Simulation summary

Compound; Case; Functional; Remark; Molecular adsorption energy (negative if bound) [eV]
a-SiO2 with a surface OH coverage of 4.1 per nm²; "ZrCl4 adsorbed on a full inhibitor layer of (dimethylamino)trimethylsilane (bound by SiMe3(NMe2) + H* → SiC3H9* + C2H7N; 2.8 per nm²), 1.45 nm² cell"; HSE06-D3(BJ)//r2SCAN+rVV10; "not checked against measurements; one patch of a glass that a learned potential made; the slab has a lower form"; -0.70